Simulation summary

crystal, symmetry, functional, result
SrAgAs, P63/mmc, r²SCAN, electron density-of-states effective mass 0.039 m0; effective conduction band density of states (300 K) 2e+17 cm^-3; energy offset of the second conduction band from the first 0.58 eV; effective hole mass 0.18 m0; hole density-of-states effective mass 0.34 m0; valence band effective density of states Nv at room temperature 5.1e+18 cm^-3
Sr2Fe2O5, Fmmm, r²SCAN+U, electron density-of-states effective mass 1.9 m0; effective conduction band density of states (300 K) 6.5e+19 cm^-3; energy of the next same-spin conduction band above the lowest conduction band 0.01 eV; effective hole mass 0.74 m0; hole density-of-states effective mass 2.6 m0; valence band effective density of states Nv at room temperature 1.1e+20 cm^-3
brandtite Ca2Mn(AsO4)2·2H2O, -, r²SCAN+U, electron density-of-states effective mass 0.47 m0; effective conduction band density of states (300 K) 8.1e+18 cm^-3; energy of the next same-spin conduction band above the lowest conduction band 0.74 eV; hole density-of-states effective mass 20 m0; valence band effective density of states Nv at room temperature 2.2e+21 cm^-3; VB1–VB2 splitting in the spin channel of the VBM 0.00 eV
KNa2AuO2, Pnnm, r²SCAN, electron density-of-states effective mass 2.7 m0; effective conduction band density of states (300 K) 1.1e+20 cm^-3; energy offset of the second conduction band from the first 0.15 eV; effective hole mass 12 m0; hole density-of-states effective mass 17 m0; valence band effective density of states Nv at room temperature 1.7e+21 cm^-3
Cs2LiNp3O12, R-3m, r²SCAN, electron density-of-states effective mass 22 m0; effective conduction band density of states (300 K) 2.6e+21 cm^-3; energy offset of the second conduction band from the first 0.00 eV; effective hole mass 3.8 m0; hole density-of-states effective mass 3.9 m0; valence band effective density of states Nv at room temperature 1.9e+20 cm^-3
BaBiAtO6, P312, r²SCAN, electron density-of-states effective mass 2.3 m0; effective conduction band density of states (300 K) 8.9e+19 cm^-3; energy offset of the second conduction band from the first 1.34 eV; effective hole mass 7.0 m0; hole density-of-states effective mass 9.1 m0; valence band effective density of states Nv at room temperature 6.8e+20 cm^-3
C14H8Br2O2, P21212, r²SCAN+rVV10, electron density-of-states effective mass 6.3 m0; effective conduction band density of states (300 K) 4e+20 cm^-3; energy offset of the second conduction band from the first 0.00 eV; effective hole mass 17 m0; hole density-of-states effective mass 9.6 m0; valence band effective density of states Nv at room temperature 7.4e+20 cm^-3
BaAs2O6, P63/mcm, r²SCAN, electron density-of-states effective mass 0.50 m0; effective conduction band density of states (300 K) 8.9e+18 cm^-3; energy offset of the second conduction band from the first 0.55 eV; effective hole mass 3.4 m0; hole density-of-states effective mass 12 m0; valence band effective density of states Nv at room temperature 1e+21 cm^-3
CaThN2, I41/amd, r²SCAN, electron density-of-states effective mass 0.51 m0; effective conduction band density of states (300 K) 9.3e+18 cm^-3; energy offset of the second conduction band from the first 1.94 eV; effective hole mass 0.99 m0; hole density-of-states effective mass 4.6 m0; valence band effective density of states Nv at room temperature 2.5e+20 cm^-3
RaLa2PtO5, P4/mbm, r²SCAN, electron density-of-states effective mass 1.3 m0; effective conduction band density of states (300 K) 3.8e+19 cm^-3; energy offset of the second conduction band from the first 0.00 eV; effective hole mass 2.5 m0; hole density-of-states effective mass 2.9 m0; valence band effective density of states Nv at room temperature 1.2e+20 cm^-3
SrCrF5, C2/c, r²SCAN+U, electron density-of-states effective mass 7.2 m0; effective conduction band density of states (300 K) 4.8e+20 cm^-3; energy of the next same-spin conduction band above the lowest conduction band 0.91 eV; effective hole mass 29 m0; hole density-of-states effective mass 20 m0; valence band effective density of states Nv at room temperature 2.2e+21 cm^-3
C12H19NO2, Cc, r²SCAN+rVV10, electron density-of-states effective mass 10 m0; effective conduction band density of states (300 K) 8.2e+20 cm^-3; energy offset of the second conduction band from the first 0.00 eV; effective hole mass 7.4 m0; hole density-of-states effective mass 7.4 m0; valence band effective density of states Nv at room temperature 5.1e+20 cm^-3
Ba3Gd4O9, R32, r²SCAN, electron density-of-states effective mass 0.71 m0; effective conduction band density of states (300 K) 1.5e+19 cm^-3; energy of the next same-spin conduction band above the lowest conduction band 0.93 eV; effective hole mass 5.9 m0; hole density-of-states effective mass 13 m0; valence band effective density of states Nv at room temperature 1.1e+21 cm^-3
Tl2InVF6, P-1, r²SCAN+U, electron density-of-states effective mass 8.1 m0; effective conduction band density of states (300 K) 5.8e+20 cm^-3; energy of the next same-spin conduction band above the lowest conduction band 0.55 eV; absolute energy difference between the majority- and minority-spin conduction band edges 0.59 eV; effective hole mass 14 m0; hole density-of-states effective mass 12 m0
Li2PbPuBr8, P-1, r²SCAN+rVV10, electron density-of-states effective mass 6.3 m0; effective conduction band density of states (300 K) 4e+20 cm^-3; energy of the next same-spin conduction band above the lowest conduction band 0.20 eV; absolute energy difference between the majority- and minority-spin conduction band edges 1.24 eV; effective hole mass 1.9 m0; hole density-of-states effective mass 2.0 m0
Rb3Ag2MgF9, P-3m1, r²SCAN, electron density-of-states effective mass 2.4 m0; effective conduction band density of states (300 K) 9.3e+19 cm^-3; energy of the next same-spin conduction band above the lowest conduction band 0.00 eV; effective hole mass 1.9 m0; hole density-of-states effective mass 2.5 m0; valence band effective density of states Nv at room temperature 9.6e+19 cm^-3
InCr3Se3, P63/m, r²SCAN, electron density-of-states effective mass 1.2 m0; effective conduction band density of states (300 K) 3.3e+19 cm^-3; energy of the next same-spin conduction band above the lowest conduction band 0.01 eV; effective hole mass 6.2 m0; hole density-of-states effective mass 8.7 m0; valence band effective density of states Nv at room temperature 6.4e+20 cm^-3
NiCrV4O12, P1, r²SCAN+U, electron density-of-states effective mass 9.2 m0; effective conduction band density of states (300 K) 7e+20 cm^-3; energy of the next same-spin conduction band above the lowest conduction band 0.09 eV; absolute energy difference between the majority- and minority-spin conduction band edges 0.11 eV; effective hole mass 3.3 m0; hole density-of-states effective mass 2.8 m0
BiF3, Imm2, r²SCAN+rVV10, electron density-of-states effective mass 2.6 m0; effective conduction band density of states (300 K) 1e+20 cm^-3; energy offset of the second conduction band from the first 1.11 eV; effective hole mass 1.9 m0; hole density-of-states effective mass 4.1 m0; valence band effective density of states Nv at room temperature 2e+20 cm^-3
K9Y3Si12O32F2, P-1, r²SCAN, electron density-of-states effective mass 0.53 m0; effective conduction band density of states (300 K) 9.6e+18 cm^-3; energy offset of the second conduction band from the first 1.14 eV; effective hole mass 14 m0; hole density-of-states effective mass 13 m0; valence band effective density of states Nv at room temperature 1.1e+21 cm^-3
Tl2SeS4, C2/m, r²SCAN+rVV10, electron density-of-states effective mass 0.55 m0; effective conduction band density of states (300 K) 1e+19 cm^-3; energy offset of the second conduction band from the first 0.39 eV; effective hole mass 0.41 m0; hole density-of-states effective mass 1.1 m0; valence band effective density of states Nv at room temperature 3.1e+19 cm^-3
KBaCuBr4, P21/m, r²SCAN+rVV10, electron density-of-states effective mass 0.38 m0; effective conduction band density of states (300 K) 5.8e+18 cm^-3; energy offset of the second conduction band from the first 0.81 eV; effective hole mass 3.2 m0; hole density-of-states effective mass 6.1 m0; valence band effective density of states Nv at room temperature 3.8e+20 cm^-3
C24H30B2N2O2, P-1, r²SCAN+rVV10, electron density-of-states effective mass 5.6 m0; effective conduction band density of states (300 K) 3.3e+20 cm^-3; energy offset of the second conduction band from the first 0.74 eV; effective hole mass 23 m0; hole density-of-states effective mass 12 m0; valence band effective density of states Nv at room temperature 9.9e+20 cm^-3
Rb2U3SnS8, R3m, r²SCAN+rVV10, electron density-of-states effective mass 5.4 m0; effective conduction band density of states (300 K) 3.1e+20 cm^-3; energy of the next same-spin conduction band above the lowest conduction band 0.04 eV; absolute energy difference between the majority- and minority-spin conduction band edges 0.67 eV; effective hole mass 11 m0; hole density-of-states effective mass 7.7 m0
MnSn3(PO4)4, Pm, r²SCAN+U, electron density-of-states effective mass 1.1 m0; effective conduction band density of states (300 K) 2.7e+19 cm^-3; energy of the next same-spin conduction band above the lowest conduction band 0.81 eV; effective hole mass 1.9 m0; hole density-of-states effective mass 3.4 m0; valence band effective density of states Nv at room temperature 1.6e+20 cm^-3
Sr3CaPu2N6, C2/m, r²SCAN, electron density-of-states effective mass 5.0 m0; effective conduction band density of states (300 K) 2.8e+20 cm^-3; energy of the next same-spin conduction band above the lowest conduction band 0.01 eV; absolute energy difference between the majority- and minority-spin conduction band edges 0.44 eV; effective hole mass 1.1 m0; hole density-of-states effective mass 0.71 m0
C2H4K2N8O2, P21/c, r²SCAN+rVV10, electron density-of-states effective mass 8.2 m0; effective conduction band density of states (300 K) 5.9e+20 cm^-3; energy offset of the second conduction band from the first 0.00 eV; effective hole mass 7.0 m0; hole density-of-states effective mass 9.0 m0; valence band effective density of states Nv at room temperature 6.8e+20 cm^-3
magnesium hexafluorotitanate, Fm-3m, r²SCAN, electron density-of-states effective mass 29 m0; effective conduction band density of states (300 K) 3.9e+21 cm^-3; energy offset of the second conduction band from the first 0.00 eV; effective hole mass 3.8 m0; hole density-of-states effective mass 17 m0; valence band effective density of states Nv at room temperature 1.8e+21 cm^-3
Cs3SrCd2Cl9, P-3m1, r²SCAN+rVV10, electron density-of-states effective mass 0.39 m0; effective conduction band density of states (300 K) 6.2e+18 cm^-3; energy offset of the second conduction band from the first 2.41 eV; effective hole mass 1.4 m0; hole density-of-states effective mass 6.7 m0; valence band effective density of states Nv at room temperature 4.4e+20 cm^-3
Mn3Cr(PO4)6, R3, r²SCAN+U, electron density-of-states effective mass 6.6 m0; effective conduction band density of states (300 K) 4.3e+20 cm^-3; energy of the next same-spin conduction band above the lowest conduction band 0.00 eV; absolute energy difference between the majority- and minority-spin conduction band edges 1.10 eV; effective hole mass 9.8 m0; hole density-of-states effective mass 11 m0
Li2Pb2CuB4O10, C2/c, r²SCAN, electron density-of-states effective mass 20 m0; effective conduction band density of states (300 K) 2.2e+21 cm^-3; energy of the next same-spin conduction band above the lowest conduction band 1.14 eV; effective hole mass 36 m0; hole density-of-states effective mass 15 m0; valence band effective density of states Nv at room temperature 1.4e+21 cm^-3
Cs2Te2O5, Pbca, r²SCAN, electron density-of-states effective mass 1.8 m0; effective conduction band density of states (300 K) 6.2e+19 cm^-3; energy offset of the second conduction band from the first 0.00 eV; effective hole mass 1.1 m0; hole density-of-states effective mass 1.2 m0; valence band effective density of states Nv at room temperature 3.3e+19 cm^-3